| Compound | Symmetry | Method | High-frequency dielectric constant | Frequency of the lowest Γ-point optical mode [cm⁻¹] | Wavenumber of the highest vibrational mode at the Brillouin zone center with TO–LO splitting [cm⁻¹] |
|---|---|---|---|---|---|
| weberite-type TaY$_3$O$_7$ | C222$_1$, #20 | HSE06 hybrid DFT | 3.94 | 89 | 908 |
| Sc3Ga5O12 | Ia-3d | HSE06 hybrid DFT | 3.90 | 83 | 804 |